DFT results

TiHf4Ta3Si8 (Pmm2) by PET-OMat-S (machine-learned potential) (remark: doubtful: the cell and its end members may not have kept one structure) -> ΔE_mix vs. Pmm2 Ta3Ti5Si8 and Pmm2 Ta3Hf5Si8 0.456 meV/atom
Ti2Hf3Ta3Si8 (Pmm2) by DFT-PBEsol (remark: doubtful: it includes the strain energy of another functional's geometry) -> ΔE_mix vs. Pmm2 Ta3Ti5Si8 and Pmm2 Ta3Hf5Si8 8.461 meV/atom